Calculated properties

Formula	System	Theory	Remark	Result
AlN(0001), with three F for every four top Al atoms	surface Al atom (bonded to 3 N; 2.1 Å below the adsorbate-free surface's top heavy atom) beside intact adsorbed AlMe3, coverage 1.00 per nm²	HSE06 ΔSCF on r²SCAN+rVV10 geometries	its lab check passed, but had no case like this; the slab has an unscreened polarization field; the slab's own field lowers the top's lines by roughly 0.55 eV against the substrate's; a bond of the surface opens	XPS chemical shift of Al 2p3/2 from the substrate component 0.81 eV
pristine (0001) facet of α-phase Al2O3	surface Al atom (bonded to 3 O, and to N of the adsorbate; 0.5 Å above the adsorbate-free surface's top heavy atom) beside the adsorbed product of the step SiH3* → SiH2* + H* (earlier: SiH3(NiPr2) dissociates at its bond to NiPr2), adsorption density 0.73 nm⁻²	r²SCAN ΔSCF on r²SCAN+rVV10 geometries	its lab check passed, but had no case like this; the product may have lower forms	XPS chemical shift of Al 2p3/2 from the substrate component -0.34 eV; ΔBE_initial(Al 2p3/2) vs. substrate peak -0.51 eV; screening component of the substrate-referenced aluminum 2p3/2 binding-energy shift 0.17 eV